Calculated properties

* ZrRh3Au2 (P-3m1): r²SCAN formation energy -0.5 eV per atom
* CsY2Zr2NbN6 (P-3m1): r2SCAN+rVV10 density 6.53 g/cm³, energy above competing phases 81 meV/atom, cohesive energy 6.39 eV/atom, states at Fermi level 0.11 per eV per atom
* anticotunnite Na2S(210) surface: r²SCAN surface energy 0.5 J/m²
* La2CaSiO6 (Cmc21): HSE06 volume 15 Å³ per atom